First-principles data

Q: What does PBEsol ΔSCF on r²SCAN geometries give for a pair made of substitutional B on the In site and H in an interstitial position in zinc-blende indium phosphide (charge -1, atom: P with 3 In at 2.52 Å, 2.3 Å from the defect) (remark: such values missed their lab check, which had only other elements; one k-point can split like atoms by about 0.3 eV)?
A: The E$_B$(P 2p) − E$_B$(P 2p, perfect crystal) is -0.76 eV.

Task: estimate the PBEsol ΔSCF on r²SCAN geometries result for a pair made of substitutional P on the Si site and H in an interstitial position in tetragonal zirconium silicate (#141) (charge -2, atom: P with 1 H at 1.38 Å, 3 O at 1.66 to 1.81 Å and 1 Si at 2.48 Å, part of the defect) (remark: such values missed their lab check, which had only other elements).
Answer: P 2p core-level binding energy shift relative to substitutional P on the Si site in charge state +1 -3.92 eV

Task: estimate the r²SCAN ΔSCF result for P on Ge's site next to S on Ge's site in diamond-cubic Ge (Fd-3m) (at the measured lattice, charge +1, atom: P with 3 Ge at 2.34 to 2.35 Å, part of the defect) (remark: such values missed their lab check, which had only other elements; one k-point can split like atoms by about 0.3 eV).
Answer: P 2p core-level binding energy shift relative to substitutional P on the Ge site in charge state +1 -1.15 eV, initial-state term of ΔE$_B$(P 2p) (reference: P on the Ge site, defect charge +1) -1.29 eV and P 2p XPS shift due to final-state effects (referenced to phosphorus substituting for germanium in the +1 charge state) 0.14 eV

Q: What does HSE06 ΔSCF on r²SCAN geometries give for a pair made of substitutional N on the O site and substitutional P on the Ge site in α-quartz germanium dioxide (charge 0, atom: P with 1 N at 1.54 Å and 3 O at 1.58 to 1.59 Å, part of the defect) (remark: such values missed their lab check, which had only other elements)?
A: The P 2p core-level binding energy shift relative to substitutional P on the Ge site in charge state +1 is -2.08 eV.